Simulation summary

## orthorhombic Bi$_{24}$V$_{2}$O$_{41}$ (P222, no. 16), ruthenium at the vanadium position (Ru$_\text{V}$)
the study of a defect (r2SCAN, along one configuration coordinate) results
FWHM of the defect emission band at 300 K: 0.53 eV
defect electron-phonon coupling strength (Huang-Rhys S): 11.3

## wurtz-stannite Ag$_{2}$CdSiS$_{4}$, titanium at the silver position (TiAg)
the study of a defect (r2SCAN, along one configuration coordinate) results
FWHM of the defect emission band at 300 K: 0.31 eV
defect electron-phonon coupling strength (Huang-Rhys S): 7.6

## tetragonal MgZnSn$_{2}$As$_{4}$ (I$\bar{4}$, no. 82), silver at the zinc position (AgZn)
the study of a defect (r2SCAN+rVV10, along one configuration coordinate) results
FWHM of the defect emission band at 300 K: 0.14 eV

## tetragonal Cu$_{2}$InAlTe$_{4}$ (I$\bar{4}$, no. 82), iron at the copper position (FeCu)
the study of a defect (r2SCAN+rVV10, along one configuration coordinate) results
FWHM of the defect emission band at 300 K: 0.17 eV

## monoclinic ZrO$_{2}$, calcium at the zirconium position (CaZr)
the study of a defect (r2SCAN, along one configuration coordinate) results
FWHM of the defect emission band at 300 K: 0.74 eV
defect electron-phonon coupling strength (Huang-Rhys S): 21.2

## brownmillerite Sr2In2O5 (Ima2), Ag on In's site
the study of a defect (r2SCAN, along one configuration coordinate) results
FWHM of the defect emission band at 300 K: 0.52 eV
defect electron-phonon coupling strength (Huang-Rhys S): 12.9

## Sr4Ti3O10 (I4/mmm), V on Ti's site
the study of a defect (r2SCAN, along one configuration coordinate) results
FWHM of the defect emission band at 300 K: 0.66 eV
defect electron-phonon coupling strength (Huang-Rhys S): 10.3

## rhombohedral Te$_{7}$O$_{6}$F$_{30}$ (R$\bar{3}$, no. 148), phosphorus at the tellurium position (PTe)
the study of a defect (r2SCAN+rVV10, along one configuration coordinate) results
FWHM of the defect emission band at 300 K: 0.61 eV
defect electron-phonon coupling strength (Huang-Rhys S): 25.7

## M'-type YTaO$_{4}$, cerium at the tantalum position (CeTa)
the study of a defect (r2SCAN, along one configuration coordinate) results
FWHM of the defect emission band at 300 K: 0.47 eV
defect electron-phonon coupling strength (Huang-Rhys S): 8.1

## monoclinic LaP$_{7}$ (P2$_{1}$/c, no. 14), tin at the phosphorus position (SnP)
the study of a defect (r2SCAN, along one configuration coordinate) results
FWHM of the defect emission band at 300 K: 0.21 eV
defect electron-phonon coupling strength (Huang-Rhys S): 5.7

## Mg3CdS4 (P-43m), Sb on S's site
the study of a defect (r2SCAN, along one configuration coordinate) results
FWHM of the defect emission band at 300 K: 0.40 eV
defect electron-phonon coupling strength (Huang-Rhys S): 17.6

## tetragonal MgAs$_{2}$ (I4$_{1}$22, no. 98), tin at the arsenic position (SnAs)
the study of a defect (r2SCAN, along one configuration coordinate) results
FWHM of the defect emission band at 300 K: 0.25 eV
defect electron-phonon coupling strength (Huang-Rhys S): 9.1

## Ag2S3 (Fdd2), Bi on S's site
the study of a defect (r2SCAN+rVV10, along one configuration coordinate) results
FWHM of the defect emission band at 300 K: 0.22 eV
defect electron-phonon coupling strength (Huang-Rhys S): 7.8

## Cd5OS4 (I-4m2), As on S's site
the study of a defect (r2SCAN, along one configuration coordinate) results
FWHM of the defect emission band at 300 K: 0.32 eV
defect electron-phonon coupling strength (Huang-Rhys S): 10.7

## alpha-Al2O3 (R-3c), Fe on Al's site
the study of a defect (r2SCAN, along one configuration coordinate) results
FWHM of the defect emission band at 300 K: 0.76 eV
defect electron-phonon coupling strength (Huang-Rhys S): 12.3

## trigonal Hf$_{2}$(CN$_{2}$)N$_{2}$ (P$\bar{3}$m1, no. 164), antisite carbon on the nitrogen sublattice (CN)
the study of a defect (r2SCAN, along one configuration coordinate) results
FWHM of the defect emission band at 300 K: 0.50 eV
defect electron-phonon coupling strength (Huang-Rhys S): 7.6

## β-Si$_{3}$N$_{4}$, germanium at the nitrogen position (GeN)
the study of a defect (r2SCAN, along one configuration coordinate) results
FWHM of the defect emission band at 300 K: 0.62 eV
defect electron-phonon coupling strength (Huang-Rhys S): 8.7

## tetragonal AgMg$_{2}$InTe$_{4}$ (I$\bar{4}$2m, no. 121), cobalt at the indium position (CoIn)
the study of a defect (r2SCAN+rVV10, along one configuration coordinate) results
FWHM of the defect emission band at 300 K: 0.19 eV

## MgC20N2F28 (P-1), Ga on C's site
the study of a defect (r2SCAN+rVV10, along one configuration coordinate) results
FWHM of the defect emission band at 300 K: 0.53 eV
defect electron-phonon coupling strength (Huang-Rhys S): 3.6

## cubic In$_{4}$GeS$_{4}$ (Pa$\bar{3}$, no. 205), mercury at the indium position (HgIn)
the study of a defect (r2SCAN, along one configuration coordinate) results
FWHM of the defect emission band at 300 K: 0.34 eV
defect electron-phonon coupling strength (Huang-Rhys S): 15.2

## SiO2 (Ibam), N on O's site
the study of a defect (r2SCAN, along one configuration coordinate) results
FWHM of the defect emission band at 300 K: 0.89 eV
defect electron-phonon coupling strength (Huang-Rhys S): 13.5

## tetragonal Cd$_{2}$SnSiP$_{4}$ (I$\bar{4}$, no. 82), chromium at the silicon position (CrSi)
the study of a defect (r2SCAN, along one configuration coordinate) results
FWHM of the defect emission band at 300 K: 0.26 eV
defect electron-phonon coupling strength (Huang-Rhys S): 7.6

## trigonal Ge$_{3}$N$_{4}$ (P31c, no. 159), lutetium at the germanium position (LuGe)
the study of a defect (r2SCAN, along one configuration coordinate) results
FWHM of the defect emission band at 300 K: 0.51 eV
defect electron-phonon coupling strength (Huang-Rhys S): 9.9

## orthorhombic MgCd$_{3}$Te$_{4}$ (Amm2, no. 38), tin at the tellurium position (SnTe)
the study of a defect (r2SCAN+rVV10, along one configuration coordinate) results
FWHM of the defect emission band at 300 K: 0.30 eV
defect electron-phonon coupling strength (Huang-Rhys S): 26.4